Crystal  Symmetry  System  Functional  Remark  Result  measured
PtPdSe4(001) surface  P2_1/c  11.8 Å film  PBEsol  -  surface energy γ 0.63 J/m²  -
Zn2SSe  P3m1  point defect V_Zn[0] (site 2 of 6), 36-atom cell  LDA  doubtful  total spin moment per cell 0.452 μ_B; max. atomic spin moment ms 0.075 μ_B  -
spinel Zn2SnO4  Fd-3m  -  PBEsol  -  isotropic aggregate VP 5.999 km/s; shear sound speed (polycrystalline) 2.740 km/s; Debye temperature from elastic wave velocities 406.7 K  -
RbKCl2(110) surface  P4/mmm  13.1 Å film  PBE  -  valence band maximum below the vacuum level 6.06 eV  -
titanium orthosilicate (TiSiO4)  F-43m  point defect V_O[0], 24-atom cell, from the pure elements  PBE  -  E_form 5.64 eV  -
TeSe2  C2  -  PBEsol+D3(BJ)  doubtful: it relaxed to a cell whose proportions differ from the given one's by over 8%  volume per atom 24.4 Å^3/atom  -
In2Al4As3P3  P3m1  -  PBEsol  -  ΔHf -0.37 eV/atom  -
zirconia (ZrO2)  P4_2/nmc  (100) slab, 5.3 Å film  LDA  -  CBM depth below vacuum 2.34 eV  ZrO2 (phase not stated): electron affinity = 2.4 eV